α-gallium nitride, As-on-N substitution next to a missing Ga atom (AsN–VGa), net spin moment: 1 μB for charge 0, 0 μB for charge -1 / DD-r2SCAN (remark: the same atoms are lower as another defect; it has rearranged away from the named sites; one charge is never the lowest (negative U)) / total mass-weighted distortion ΔQ (0/-1) 11.04 amu^½ Å / maximum atomic displacement between charge states 0 and -1 1.02 Å
hydroxylated monoclinic HfO2(-111), with 2.3 terminal OH and 2.3 bridging OH per nm², intact adsorbed TaCl5, coverage 0.76 per nm² / r2SCAN on r2SCAN+rVV10 geometries (remark: a bond of the surface opens) / adsorbate-induced vacuum level shift relative to the adsorbate-free surface 0.62 eV
the gas-phase dissociation MgCl(SH) → Mg(SH) + Cl / PBE0-D3(BJ)//ωB97X-D3(BJ) (remark: not checked against measurements) / bond dissociation energy at 0 K 4.63 eV
ZrO2 in its polar orthorhombic Pca2₁ form with Ce replacing 12.5% of the cations, the dopants placed on neighbouring sites, polar–spacer layer exchange pathway, uniform ferroelectric switching in a Zr28Ce4O64 supercell at zero stress / r2SCAN+rVV10 / V/N_cation at the transition state 34.83 Å³ / calculated Eg (at the transition state) 2.50 eV
CF4 adsorbed on Rh(211) / rev-vdW-DF2 (remark: this method missed its lab check) / Ead (negative = bound) -0.18 eV / formation energy (gas-phase references: HF, CH4, H2) 2.33 eV
*CCCC(C)O → *CCCCC + *O on theta-CuAl2(001) (Al-terminated) / harmonic transition-state theory on rev-vdW-DF2 (remark: this method missed its lab check on barriers; the surface itself rearranges) / log10(kf/s⁻¹) at 200 °C 6.4 / log10(kf/s⁻¹) at 300 °C 7.6 / log10(kf/s⁻¹) at 400 °C 8.5 / log10 of the reverse rate constant in s⁻¹ at 300 °C, per site at unit coverages -5.7
CaAuIn in Pnma, no. 62, relaxed using the r2SCAN functional, b the shortest axis and c the longest / PBEsol + Boltzmann transport with a constant mean free path (remark: the same calculation in r2SCAN missed its lab check) / normal Hall coefficient at 295 K (low field along a, negative for n-type conduction) 1.08 ×10⁻¹⁰ m³/C / ordinary low-field Hall coefficient RH for B ∥ b at 295 K (negative for electrons) -4.36 ×10⁻¹⁰ m³/C / initial slope dρ_H/dB of the ordinary Hall resistivity at 295 K for B ∥ c (negative if electron-like) -2.57 ×10⁻¹⁰ m³/C / ordinary ⟨RH⟩ (295 K, B → 0, orientation average) -1.95 ×10⁻¹⁰ m³/C
am-Al2O3 with a surface OH concentration of 7.2 per nm², C atom (in C3H7Cl2Si; bonded to 2 H, C and Si) of reacted Si(nPr)Cl3 (split into C3H7Cl2Si (on O) and Cl (with no bond to the surface)), θ = 0.90 nm⁻² / r2SCAN on r2SCAN+rVV10 geometries (remark: one small patch, and a learned potential made the glass; the surface is metastable, as it has a lower form; other products may be lower) / ground-state q_Bader(C) -0.71 e / q_Bader(C) with the core hole (hole charge included) -1.40 e / Bader electron gain ΔN of the adsorbate in response to core ionization (overestimates the transferred charge) 0.08